Computed values

According to ωB97X-D3(BJ), gaseous BH3(PH3)⁺ (doublet, cation of: trihydrido(phosphine)boron) has a widest H–B–P angle of 123 °.